DFT results

Crystal & Symmetry & Case & Functional & net magnetization [μB per atom] \\
\hline
Li2CrF4 & C2/m & - & HSE06 & 0.00 \\
CMn2 & C2/m, #12 & spins 90° spiral & r2SCAN & 0.00 \\
Cu2Pt2Co & P-3m1, #164 & - & OFR2 & 0.44 \\
Sn2Mn3 & Pnma, #62 & +5.4% shear strain between [100] and [010] & N12 & 1.23 \\